Computed values

Task: estimate the GGA-PBE result for MgZn2O3(001) [Immm] (13.5 Å film).
Answer: electron affinity 4.59 eV

Q: What does GGA-PBEsol give for SnSi2Ge3(010) [Imm2] (12.1 Å film, hydrogen-capped)?
A: The electron affinity is 3.62 eV.

Q: What does GGA-PBEsol give for Ba2AlSb [Amm2] (remark: doubtful: the average over energy may be far from the value at the Fermi level itself, and can even change the other way)?
A: The density of states within about 0.4 eV of the Fermi level is 0.659 states/eV per atom.

Task: estimate the PET-MAD-S 1.6+D3(BJ) (machine-learned potential) result for SnSSe [Cm].
Answer: volume 24.5 Å³/atom